Computed values

r2SCAN run on RuAsO4 in I41md, at 300 K finished: cutoff frequency for 50% of the phonon heat transport in 100 nm grains = 122 cm⁻¹, cutoff frequency for 90% of the phonon heat transport in 100 nm grains = 293 cm⁻¹
r2SCAN+rVV10 run on Zr₂SeS₃ in C2/m, #12, at 300 K finished: cutoff frequency for 50% of the phonon heat transport in 100 nm grains = 65 cm⁻¹, cutoff frequency for 90% of the phonon heat transport in 100 nm grains = 129 cm⁻¹